Computed values

crystal  space group  functional  result
hafnium titanium oxide (Hf2TiO6)  P4_2/mnm, tetragonal  HSE06 hybrid DFT  calculated electronic band gap 4.3 eV
ordered Ag2Te0.5S2.5(001) slab  P-1, triclinic  r²SCAN+rVV10  γ_surf 0.2 J/m²